An O atom (neighbours Ga at 1.87 Å (which has 4 O), Zn at 1.89 Å (4 O), Zn at 1.96 Å (4 O); 2.54 Å from the defect) at an O vacancy (charge 0; the missing O was bonded to 1 In and 3 Zn; nearest metals In at 1.6 Å, Zn at 1.8 Å, Zn at 2.2 Å, Zn at 2.6 Å and In at 3.2 Å) in glassy InGaZnO4 was studied in r2SCAN ΔSCF (remark: not checked against measurements; a learned potential made the glass), where its O 1s chemical shift in binding energy, referenced to the average of all O sites in the defect-free film equals -0.39 eV.

Tin replacing silicon adjacent to interstitial oxygen in alpha-quartz silica (charge +1, spin 1/2, about C1 symmetry, nucleus: Si with 4 O at 1.60 to 1.62 Å, 4.33 Å from the atom with the most spin) was studied in DD-PBE0 on HSE06 geometries (remark: the isotropic part lacks core polarization), where its A_iso(²⁹Si) equals 0.82 MHz and its ²⁹Si anisotropic hyperfine parameter b (with A∥ = a + 2b) equals -0.18 MHz.